{"compound": "one Ca atom on free-standing monolayer 1H-WS2 with two S vacancies, one in each face and as close as they can be", "system": "at the transition state for passing through", "method": "r2SCAN+rVV10", "E_def of the sheet [eV]": 6.00}
{"compound": "Fe adatom on a free-standing 1H-WSe₂ monolayer containing a single top-layer Se vacancy", "system": "TS for passing through the sheet", "method": "r2SCAN+rVV10", "E_def of the sheet [eV]": 3.30}
{"compound": "one Ca atom on suspended single-layer h-BN with a 21.8° tilt GB made of 5-7 rings, B-B bonded", "system": "TS for passing through the sheet", "method": "r2SCAN+rVV10", "E_def of the sheet [eV]": 8.97}
{"compound": "lone nickel (Ni) atom on free-standing pristine monolayer h-BN, lattice stretched 4% in both in-plane directions", "system": "TS for passing through the sheet", "method": "r2SCAN+rVV10", "E_def of the sheet [eV]": 6.60}
{"compound": "Ir adatom on a free-standing 1H-MoSe₂ monolayer containing a single top-layer Se vacancy", "system": "TS for passing through the sheet", "method": "r2SCAN+rVV10", "E_def of the sheet [eV]": 5.20}
{"compound": "Pb adatom on a free-standing 1H-WSe₂ monolayer containing a single top-layer Se vacancy", "system": "TS for passing through the sheet", "method": "r2SCAN+rVV10", "E_def of the sheet [eV]": 6.73}
{"compound": "single Ni atom on suspended pristine single-layer 1H-WSe₂, 2% biaxial tension applied", "system": "TS for passing through the sheet", "method": "r2SCAN+rVV10", "E_def of the sheet [eV]": 2.04}
{"compound": "single Rh atom on Se-deficient freestanding monolayer GaSe, one Se atom removed from the top surface", "system": "TS for passing through the sheet", "method": "r2SCAN+rVV10", "E_def of the sheet [eV]": 2.28}
{"compound": "one Cs atom on free-standing pristine monolayer 1H-TaS2", "system": "at the transition state for passing through", "method": "rev-vdW-DF2", "E_def of the sheet [eV]": 8.20}
{"compound": "one V atom on a perfect, vacancy-free 1T-HfS₂ ML sheet (freestanding)", "system": "TS for passing through the sheet", "method": "r2SCAN+rVV10", "remark": "the saddle is unconfirmed; an electronic state is unsure", "E_def of the sheet [eV]": 3.79}
{"compound": "single Ta atom on freestanding pristine monolayer GaS", "system": "TS for passing through the sheet", "method": "r2SCAN+rVV10", "E_def of the sheet [eV]": 5.37}
{"compound": "one Ag atom on free-standing monolayer 1T-SnS2 with two S vacancies, one in each face and as close as they can be", "system": "at the transition state for passing through", "method": "r2SCAN+rVV10", "E_def of the sheet [eV]": 1.87}